DFT results

Fe4Al3 (space group I4/mmm), +4.5% [001] uniaxial strain by v2-sregTM → magnetic moment per atom 1.2 μB per atom
Sr3Cr2O6 (space group I4/mmm) by PBEsol → magnetic moment per atom 0.5 μB per atom
FePb2 (space group P42/mnm) by rVV10 (remark: not the ground state) → magnetic moment per atom 0.5 μB per atom
HfMnAu4 (space group P4/mmm) by vdW-DF → magnetic moment per atom 0.7 μB per atom
Ni4Au (space group C2/m) by r²SCAN+rVV10 → magnetic moment per atom 0.6 μB per atom
L12 Mn3Pt by LDA → magnetic moment per atom 2.6 μB per atom
YTiCu2 (space group P4/mmm) by PBEsol+SOC → magnetic moment per atom 0.2 μB per atom
LiNiBr4 (space group I-4) by LDA → magnetic moment per atom 0.0 μB per atom